First-principles data

## (0 0 1) MgHf3N surface (No. 63)
r2SCAN results
surface formation energy: 1.7 J/m2

## ZrSiO4 (I41/amd), (110) surface
r2SCAN results
surface formation energy: 1.4 J/m2

## (1 0 1) LaAgSb2 surface (No. 129)
r2SCAN results
surface formation energy: 0.8 J/m2

## HgSb2 (I4122), (110) surface
r2SCAN+rVV10 results
surface formation energy: 0.3 J/m2

## GaPb2Sb (I-42d), (211) surface
r2SCAN+rVV10 results
surface formation energy: 0.5 J/m2

## (1 0 0) BaPt2P3 surface (No. 14)
r2SCAN results
surface formation energy: 1.0 J/m2

## (2 0 -1) Hf3ZrO surface (No. 8)
r2SCAN results
surface formation energy: 2.1 J/m2

## Hf2NbGe2 (P4/mbm), (310) surface
r2SCAN results
surface formation energy: 2.2 J/m2